{"compound": "ordered CdS0.2Te0.8", "space_group": "Cm, No. 8", "system": "(010) facet, 6.8 Å thick layer", "method": "DFT-HSE06", "surface energy [J/m2]": 0.26}
{"compound": "ZrCuSn", "space_group": "P63mc, No. 186", "system": "(11-20) facet, 8.8 Å thick layer", "method": "MACE-MPA-0 (machine-learned potential)", "surface energy [J/m2]": 1.32}
{"compound": "Rb3FeO3", "space_group": "C2/m, No. 12", "system": "Sn_{Fe} defect, 1 in every 6 substituted", "method": "DFT-PBEsol", "remark": "doubtful", "theoretical widest gap near the Fermi level [eV]": 0.417}
{"compound": "Zr5Te6", "space_group": "P-3m1", "system": "Cl substituting for Te (site 1 of 3), 1 in 18", "method": "PET-MAD-S 1.6 (machine-learned potential)", "substitution energy [eV]": -0.29}